{"formula": "GeSe with an amorphous structure", "case": "reaction Ge-Se + CH3OH → Ge-OCH3 + H-Se of one molecule with one Ge-Se bond, at one 2.42 Å bond picked as typical, with the attacked Ge bonded to 3 Se and 1 Ge, and the leaving Se to 2 Ge at an angle of 93° to the bond, with the molecule beside it, before it reacts", "xc": "r2SCAN+rVV10", "remark": "a learned potential made the glass", "Bader charge of the attacked Ge [e]": 0.65, "Bader charge of the leaving Se [e]": -0.57, "Bader charge of the molecule's O [e]": -1.22, "Bader charge of the transferred H [e]": 0.61}